Simulation summary

| compound | space group | system | experiment | method | remark | calculated band gap [eV] |
|---|---|---|---|---|---|---|
| InAlN2 | P3m1 | - | Al0.5In0.5N (alloy, wurtzite, P63mc): optical gap 2.56 eV (film, sputtered on sapphire, degenerate n-type 10^20-10^21 cm-3, Burstein-Moss shifted) | GGA-PBE | - | 0.9 |
| CdPb3Te4 | Pm-3m | (001) in-plane biaxial strain of +0.8% | - | r²SCAN | - | 0.0 |
| GeBi2Sb2Te7 | P3m1 | (0001) in-plane biaxial strain of -0.8% | - | PBE0@PBE | doubtful: the step to a band edge, which was taken from another method's bands, may not hold here | 0.9 |
| PbSi3C3Sn | P3m1 | applied [1-100]–[0001] shear of +4.5% | - | DFT-LDA | - | 0.0 |
| Mg3PAs | Cmme | [001] axis strained uniaxially by -1.2% | - | optB88-vdW | doubtful: the cell isn't fully relaxed | 0.4 |
| PbMg5S3Se3 | Cm | under 2 GPa | - | GGA-PBEsol | - | 2.0 |
| HgZnS2 | P2 | +1.2% uniaxial strain along [001] | - | GGA-PBE | - | 0.5 |
| wurtzite MgTe | P63mc | +2.4% biaxial strain in the (11-20) plane | unstrained MgTe (β, wurtzite, P63mc): band gap 3.49 eV (direct) | GW (G0W0 from PBE) | - | 3.3 |
| GePb2C2 | R3m | under 6 GPa | - | GGA-PBE | - | 0.0 |
| Ba4Zr3SnO12 | P4/mmm | - | - | PBE0@PBE | - | 5.2 |
| AlN | F-43m | - | band gap 5.34 eV (zinc blende, indirect) | HSE06@PBE | - | 4.6 |
| V2O5 | Cm | - | V2O5 (Pmmn): band gap 2.1 eV | r²SCAN | - | 1.6 |